Calculated properties

Q: What does r2SCAN meta-GGA give for Al5O6(AsO4) (P-1)?
A: The magnetic moment is 0.0 μB/atom.

Q: What does r2SCAN meta-GGA give for Ti5CN3 (R-3m) (remark: the magnetic order is undecided)?
A: The magnetic moment is 0.0 μB/atom.

Task: estimate the r2SCAN meta-GGA result for BeZnSn2As4 (I-4).
Answer: magnetic moment 0.0 μB/atom

Q: What does r2SCAN+rVV10 give for Pb21RhV6O28(PO4)7 (R3)?
A: The magnetic moment is 0.0 μB/atom.

Task: estimate the r2SCAN meta-GGA result for Na2CuP (Cmcm).
Answer: magnetic moment 0.0 μB/atom

Q: What does r2SCAN+rVV10 give for NaGa3Te5 (P213)?
A: The magnetic moment is 0.0 μB/atom.

Q: What does r2SCAN+rVV10 give for Cd3(SH)S2Cl (Pm)?
A: The magnetic moment is 0.0 μB/atom.

Q: What does r2SCAN+rVV10 give for Ca4MgSe5 (I4/m)?
A: The magnetic moment is 0.0 μB/atom.

Task: estimate the DFT-LDA result for MnP-type WP (Pnma).
Answer: magnetic moment 0.0 μB/atom

Task: estimate the r2SCAN meta-GGA result for AgPaO3 (Pnma).
Answer: magnetic moment 0.0 μB/atom

Q: What does r2SCAN+rVV10 give for MgSiTe3 (P-1)?
A: The magnetic moment is 0.0 μB/atom.

Q: What does r2SCAN meta-GGA give for CuVO3 (Pnma)?
A: The magnetic moment is 0.0 μB/atom.

Task: estimate the r2SCAN+rVV10 result for TlInP2 (I-42d).
Answer: magnetic moment 0.0 μB/atom

Task: estimate the r2SCAN meta-GGA result for ScGa7N8 (Cm).
Answer: magnetic moment 0.0 μB/atom

Q: What does r2SCAN meta-GGA give for CsZr3CoP2S2 (R-3m)?
A: The magnetic moment is 0.0 μB/atom.

Q: What does r2SCAN meta-GGA give for Ca10AgO2(PO4)6 (P-3)?
A: The magnetic moment is 0.0 μB/atom.

Task: estimate the r2SCAN meta-GGA result for orthorhombic KSCN.
Answer: magnetic moment 0.0 μB/atom

Q: What does r2SCAN+U give for MnInF3 (Pm-3m)?
A: The magnetic moment is 0.0 μB/atom.

Q: What does r2SCAN+rVV10 give for Ta3S2 (I4/mmm)?
A: The magnetic moment is 0.0 μB/atom.

Q: What does r2SCAN meta-GGA give for CuCrTi2S6 (P312)?
A: The magnetic moment is 0.0 μB/atom.

Task: estimate the r2SCAN meta-GGA result for Sr2La2Sc6Ru2Sn4N (P4/mmm) (remark: the magnetic order is undecided).
Answer: magnetic moment 0.0 μB/atom

Q: What does r2SCAN meta-GGA give for Ti3Mo2Ru2 (R-3m)?
A: The magnetic moment is 0.0 μB/atom.

Q: What does r2SCAN meta-GGA give for PaV44 (I4/mmm) (remark: the magnetic order is undecided)?
A: The magnetic moment is 0.0 μB/atom.

Task: estimate the r2SCAN+rVV10 result for HfNF (P21/m).
Answer: magnetic moment 0.0 μB/atom